{"formula": "GaSeI", "sg": "C2/m, #12", "case": "on the lattice of AlSeI", "xc": "rVV10", "lowest zone-center optical phonon frequency (negative if imaginary) [cm^-1]": 29.47}
{"formula": "Nb3HfCN3", "sg": "I4mm, #107", "xc": "DFT-PBEsol", "lowest zone-center optical phonon frequency (negative if imaginary) [cm^-1]": 142.0}
{"formula": "CsAgSnCl6", "sg": "P312, #149", "case": "+2.25% shear strain between [11-20] and [1-100]", "xc": "DFT-r2SCAN", "lowest zone-center optical phonon frequency (negative if imaginary) [cm^-1]": 20.12, "mean electronic dielectric constant ε∞": 2.610, "long-wavelength refractive index n∞ averaged over polarisation directions": 1.616}
{"formula": "Au7Cu", "sg": "Fm-3m, #225", "xc": "PET-OMat-S (machine-learned potential)", "lowest zone-center optical phonon frequency (negative if imaginary) [cm^-1]": 32.01}